According to r2SCAN + Landauer transport, W substituted for Cu at the (211) twin boundary of the θ phase CuAl2 (solute coverage of 1.36 nm⁻²) (remark: this method missed its lab check on pure metals' clean boundaries; may include another fault beside the boundary; may not be converged) has a ΔγGB (specific resistance change from the clean GB) of 0.14 fΩ m², a specific resistance of 1.05 fΩ m², a 1 − T̄ (T̄ = mean electron transmission probability) of 50.1 % and a G/A (Landauer) of 0.4753 ×10¹⁵ S/m².

At the r2SCAN+rVV10 level, MgCp2 adsorbed on bare Ti(0001) (coverage 0.84 per nm², intact) (remark: the slab's magnetism is unchecked; the slab's magnetism is probably much exaggerated; at best metastable, as a reacted form is lower in r2SCAN+rVV10) shows a shortest C-Ti bond length between adsorbate and surface of 2.08 Å, a largest change in C-C bond length on adsorption of 0.142 Å, a largest change in d(Mg–C) from the free to the adsorbed molecule of -0.042 Å and a largest change in d(C–H) from the free to the adsorbed molecule of 0.025 Å.

According to ωB97M-V/SMD//B3LYP-D4, hydrolysis of the Si–N bond in the silicon nitride cluster model Si(NH2)3-NH2 by water in aqueous solution (A-type (associative) path, +1 explicit H2O, neat water) (remark: this method missed its lab check; ωB97M-V's Si-N barriers are far below those from measured etch rates) has a contribution of the gas-phase electronic energy to Δ‡G at T = 25 °C of 58.2 kJ/mol, a continuum solvation correction ΔΔG_solv to the free-energy barrier at 25 °C of -13.9 kJ/mol, a ZPE correction to the activation free energy at 25 °C of 6.5 kJ/mol, a thermal enthalpy part of the Gibbs energy barrier at 25 °C of -4.6 kJ/mol and a −TΔ‡S (25 °C) of 43.5 kJ/mol.

At the G0W0@ωB97X-D3(BJ)//ωB97X-D3(BJ) level, gaseous GeCl3(dmae) (name: trichloro(2-dimethylaminoethoxy)germane) (remark: not checked against measurements) shows an electron binding energy of occupied level 24, numbered downward from the highest with degenerate levels taken together of 25.5 eV, an electron binding energy of occupied level 25, numbered downward from the highest with degenerate levels taken together of 29.8 eV and an electron binding energy of occupied level 26, numbered downward from the highest with degenerate levels taken together of 31.3 eV.